According to r²SCAN, Ta4RhCo intermetallic (P4/mcc, #124) has a volume of 16.1 Å³ per atom. According to GGA-PBEsol, calcium indium nitride (CaInN) (P4/nmm, #129) has a volume of 17.8 Å³ per atom.